PbAuBr3 (lead gold bromide) (space group No. 14) by r²SCAN+rVV10 => formation energy -0.6 eV/atom
ThIr2Si2 (thorium iridium silicide) (space group No. 139) by r2SCAN => formation energy -1.1 eV/atom
LaIrAl intermetallic (space group No. 129) by r2SCAN => formation energy -0.9 eV/atom
Lu5Pt2Sn (space group I4/mcm) by PBE => formation energy -0.9 eV/atom
SmPdTl intermetallic (space group No. 189) by r2SCAN => formation energy -0.7 eV/atom
Sr2TmTaO6 (strontium thulium tantalum oxide) (space group No. 14) by r2SCAN => formation energy -3.5 eV/atom
CsPtGe2Sb (space group No. 107) by r²SCAN+rVV10 => formation energy -0.3 eV/atom
NiInSb (nickel indium antimonide) (space group No. 166) by r2SCAN => formation energy -0.2 eV/atom